First-principles data

* C3H10N2O3 in P21/c: r²SCAN+rVV10 effective hole mass parallel to a 3.4 m_e, hole effective mass perpendicular to the ab plane 40 m_e
* PtCuZn3Sn2 in P63/mmc, #194: DFT (r2SCAN) width of the hyperbolic region 0.00 eV, average imaginary part of the interband relative permittivity (800–2500 nm) 35
* TaC2H6TeCl5 in Cmc21, #36: r²SCAN+rVV10 distance to the convex hull 48 meV per atom, E_coh 3.87 eV atom⁻¹, ρ_calc 3.30 g/cm³, energy of formation including the spin-orbit interaction -0.741 eV atom⁻¹
* YAg4Zn in C2/m: DFT (r2SCAN) volume 19.1 Å3/atom